When the vacancy–P complex (V_Si–P_Si) in low quartz (silica) (most stable geometry for each charge state) is calculated with hybrid DFT (HSE06) (remark: the supercell may bias an open shell's anisotropy; depends on the cell's size; not checked against measurements), the strain derivative of the formation energy in charge state 0 under tensile biaxial strain in the (001) plane is -9 meV/%, the rate of change of the formation energy with uniaxial-stress tensile strain along [100], q = 0, lowest value over orientations is -48 meV/% and the highest slope of formation energy vs. tensile strain among defect orientations, uniaxial stress along [100], charge 0 is 80 meV/%.